Computed values

formula	symmetry	case	theory	remark	result
TlGaSe2	I4/mcm	(100) face, 3.9 Å thin film	DFT-LDA	-	mean distance to the closest neighbouring atom 2.604 angstrom; film thickness (nucleus to nucleus) 2.489 angstrom; smallest interatomic separation 2.420 angstrom
ordered Al0.5Ga0.5P0.5As0.25Sb0.25	Cm	(010) face, 4.0 Å thin film	GGA-PBEsol	-	mean distance to the closest neighbouring atom 2.353 angstrom; film thickness (nucleus to nucleus) 3.117 angstrom; smallest interatomic separation 2.287 angstrom
W3Ge2Si4	C2/m	(100) face, 12.0 Å thin film	GGA-PBE	-	mean distance to the closest neighbouring atom 2.603 angstrom; film thickness (nucleus to nucleus) 11.12 angstrom; smallest interatomic separation 2.518 angstrom
TiOF	R-3m	(0001) face, 5.8 Å thin film	GGA-PBEsol	-	mean distance to the closest neighbouring atom 2.083 angstrom; film thickness (nucleus to nucleus) 4.551 angstrom; smallest interatomic separation 1.998 angstrom
PtNiGe2	Pmn2_1	(100) face, 7.2 Å thin film	r²SCAN	-	mean distance to the closest neighbouring atom 2.383 angstrom; film thickness (nucleus to nucleus) 5.667 angstrom; smallest interatomic separation 2.303 angstrom
HfO2	Pca2_1	(010) face, 10.1 Å thin film	GGA-PBE	-	mean distance to the closest neighbouring atom 2.057 angstrom; film thickness (nucleus to nucleus) 9.290 angstrom; smallest interatomic separation 1.965 angstrom
GaAl2Sb3	Cm	(010) face, 13.0 Å thin film	GGA-PBEsol	-	mean distance to the closest neighbouring atom 2.649 angstrom; film thickness (nucleus to nucleus) 11.46 angstrom; smallest interatomic separation 2.628 angstrom
RbMnSb	P4/nmm	(100) face, 6.9 Å thin film	GGA-PBEsol	not the ground state	mean distance to the closest neighbouring atom 2.868 angstrom; film thickness (nucleus to nucleus) 5.559 angstrom; smallest interatomic separation 2.583 angstrom
BiSb3Se2Te4	Cm	(010) face, 6.3 Å thin film	GGA-PBE	-	mean distance to the closest neighbouring atom 2.788 angstrom; film thickness (nucleus to nucleus) 5.572 angstrom; smallest interatomic separation 2.597 angstrom
RbInTe2	-	(101) film, ~8 Å thick, outermost Rb replaced by K	GGA-PBEsol	-	mean distance to the closest neighbouring atom 2.936 angstrom; thickness between the outermost atoms 6.644 angstrom; nearest-neighbor distance between a substituted site and the rest of the film 3.542 angstrom
MgSn	-	(100) film, about 11 Å thick (on the ordered crystal's own axes), with Cd for the outermost Mg	DFT-LDA	-	mean distance to the closest neighbouring atom 2.896 angstrom; thickness between the outermost atoms 9.315 angstrom; nearest-neighbor distance between a substituted site and the rest of the film 2.932 angstrom
delafossite AgRhO2	R-3m	(11-20) face, 7.8 Å thin film	GGA-PBE	-	mean distance to the closest neighbouring atom 2.047 angstrom; film thickness (nucleus to nucleus) 6.086 angstrom; smallest interatomic separation 2.008 angstrom